First-principles data

Compound & Symmetry & Case & Functional & Remark & Result \\
\hline
Sr2HfSe4 & I4/mmm & - & PET-MAD-S 1.6 (machine-learned potential) & - & arithmetic mean of the Voigt and Reuss shear moduli 25.63 GPa; Hill Young's modulus E$_{H}$ 66.28 GPa; single-crystal elastic constant C11 109.5 GPa; single-crystal elastic constant C12 20.51 GPa; single-crystal elastic constant C13 30.48 GPa; single-crystal elastic constant C33 99.03 GPa \\
Rb$_{2}$CaPbBr$_{6}$ & Fm$\bar{3}$m, #225 & - & HSE06 & - & E$_{f}$ -1.76 eV/atom \\
MnCu$_{2}$Sb & Fm$\bar{3}$m, #225 & - & PET-OMat-S (machine-learned potential) & - & lowest optical phonon frequency at Γ (imaginary shown as negative) 110.8 cm^-1 \\
Tl$_{3}$SbBr$_{6}$ & Fm$\bar{3}$m, #225 & - & PET-OMat-S (machine-learned potential) & without LO-TO splitting & highest Γ-point phonon frequency 162 cm^-1 \\
Nb$_{8}$Ti & I4/mmm, #139 & (100) in-plane biaxial strain of -2.4% & HSE06 & - & density of states N(E) averaged over approximately E$_{F}$ ± 0.2 eV 1.173 states/eV per atom; strain energy E$_{s}$ 16.83 meV/atom; mean in-plane stress σ$_{∥}$ (positive = tensile) -6.426 GPa \\
CrAu$_{3}$ & Pm$\bar{3}$m, #221 & uud state & LDA & - & net magnetic moment μ 0.36 μB per atom \\
Hg$_{2}$Zn$_{5}$Te$_{7}$ & I$\bar{4}$m2, #119 & - & HSE06 & - & theoretical bandgap 1.18 eV \\
Pt$_{5}$Ru & Cmmm, #65 & - & BEEF-vdW & - & E$_{f}$ 0.03 eV/atom \\
In$_{3}$Ag$_{2}$Co$_{2}$Sb$_{3}$ & P3m1, #156 & [1$\bar{1}$00] axis strained uniaxially by -2.4% & HSE06 & - & density of states N(E) averaged over approximately E$_{F}$ ± 0.2 eV 0.368 states/eV per atom; strain energy E$_{s}$ 1.821 meV/atom; uniaxial stress (+ tensile, − compressive) -1.285 GPa \\
Co$_{3}$Ga & Cmcm, #63 & - & LDA & - & net magnetic moment μ 0.88 μB per atom \\
CoNiMn$_{2}$ & P$\bar{6}$m2, #187 & - & r2SCAN & doubtful: two programs disagree under PBEsol & E$_{f}$ 0.37 eV/atom \\
Al$_{5}$P$_{2}$AsSb$_{2}$ & P1, #1 & - & HSE06 & - & theoretical density 3.544 g/cc; avg. NN distance r$_{NN}$ 2.440 Å; lattice parameter a 7.061 Å; b-axis lattice constant 7.063 Å; c lattice constant 10.85 Å \\